Simulation summary

HSE06 predicts that sulvanite-type Cu3VTe4 has a theoretical bandgap energy of 1.17 eV. GGA-PBEsol gives HfRuCoAl (F-43m, cubic) a bulk modulus of 205 GPa. PET-OMAD-S (machine-learned potential) predicts that BeCd3Se2Te2 (Cmm2, orthorhombic) has a bulk modulus of 49 GPa. GGA-PBEsol predicts that Zn2SnS4 (I-4, tetragonal) has an elastic stiffness coefficient c13 of 29.79 GPa, an elastic stiffness coefficient c33 of 61.12 GPa, an elastic stiffness coefficient c44 of 32.96 GPa, a Poisson's ratio (Hill) of 0.252, a vL (polycrystal) of 4.271 km/s and a transverse acoustic velocity vT in polycrystalline form of 2.459 km/s. HSE06 predicts that Mg2YSbO6 (R-3) (remark: doubtful: it includes the strain energy of another functional's geometry) has a formation energy per atom of -2.64 eV/atom. r²SCAN predicts that CdIn2SiO6 (R3, rhombohedral) ((0001) plane strained biaxially by +2.25%, remaining dimensions unchanged) has a static dielectric constant of 16.2. GGA-PBEsol gives Sc4P3S (Cmmm, orthorhombic) a density of electronic states g(E) within roughly 0.2 eV on either side of the Fermi level of 0.213 states/eV per atom, a modulus of rigidity (Hill average) of 72.45 GPa, a Young's modulus (Voigt–Reuss–Hill average) of 176.9 GPa, a Poisson's ratio (Hill) of 0.221, a vL (polycrystal) of 7.555 km/s and a transverse acoustic velocity vT in polycrystalline form of 4.520 km/s. MACE-MPA-0 (machine-learned potential) predicts that A15 Ta3Au (uniaxial strain ∥ [001]: -0.5%) has a lowest zone-centre optic mode frequency (negative when imaginary) of 52.93 cm-1.